DFT results

NaPa3O8 (#65) was studied in r2SCAN, of the electrons alone, at long wavelengths, where its birefringence equals 0.119 and its refraction index equals 2.270.
Within r2SCAN+rVV10, YHgBi (P4/nmm) is found to have an E_f of -0.63 eV per atom.